First-principles data

PET-OMat-S (machine-learned potential) gives hexagonal SrPd5 in #191 (remark: without LO-TO splitting) a maximum zone-center phonon frequency (no LO-TO splitting) of 232 cm⁻¹.
rev-vdW-DF2 gives antiperovskite Ca3SnO in Pm-3m (+1.5% biaxial strain in the (111) plane) (remark: without LO-TO splitting) a maximum zone-center phonon frequency (no LO-TO splitting) of 319 cm⁻¹.
r2SCAN gives Al2AsSbO8 in Cmmm (remark: without LO-TO splitting) a maximum zone-center phonon frequency (no LO-TO splitting) of 857 cm⁻¹.
GFN1-xTB (tight binding) gives rhombohedral AgBr3 in #166 (remark: without LO-TO splitting) a maximum zone-center phonon frequency (no LO-TO splitting) of 201 cm⁻¹.